At the transition-state theory on r²SCAN+rVV10 level, the reaction Mo(CO)6 → Mo(CO)5* + CO* at a full inhibitor layer of C6H6 (bound by C6H6 → C6H5* + ½ H2; 2.6 per nm²) on bare molybdenum(110) (supercell area 1.54 nm², p_gas = 10 Pa) (remark: not checked against measurements; from a constrained structure, not a true saddle; the inhibitors move aside, over an unknown barrier; the rate leaves out the wait in a deeper state, so may be far too fast; the top may be a constrained point on the way into the layer; with estimated vibrations) shows a log10 of the net rate per site in s⁻¹, ignoring competing reactions (150 °C) of -4.9, a log10 of the net rate per site in s⁻¹, ignoring competing reactions (250 °C) of -4.3 and a log10 of the net rate per site in s⁻¹, ignoring competing reactions (350 °C) of -3.9.
According to transition-state theory on r²SCAN+rVV10, the reaction O-H* + BuCCH → O-(BuCCH·H)* (BuCCH = 1-hexyne) on amorphous Al2O3 with 7.2×10¹⁴ OH/cm² (supercell area 1.11 nm², p_gas = 10 Pa) (remark: this method missed its lab check on sticking probabilities; includes a surface proton's move; one patch of a glass that a learned potential made; other bonds change too; the product can fall back, so it assumes a further step that takes 1 s; the slab has a lower form) has a log10 of the net rate per site in s⁻¹, ignoring competing reactions (150 °C) of -8.5, a log10 of the net rate per site in s⁻¹, ignoring competing reactions (250 °C) of -8.2, a log10 of the net rate per site in s⁻¹, ignoring competing reactions (350 °C) of -9.2 and a log10 of the net rate per site in s⁻¹, ignoring competing reactions (450 °C) of -10.1.